DFT results

With r²SCAN, we obtain for Na6O6U (space group R-3) an electron effective mass for density of states calculations of 37 mₑ, an effective density of states for electrons at room temperature of 5.7e+21 cm⁻³, a spacing of the two lowest CBs of 0.77 eV, a hole effective mass mh* of 5.8 mₑ, a hole DOS effective mass of 18 mₑ and a Nv at room temperature of 2e+21 cm⁻³.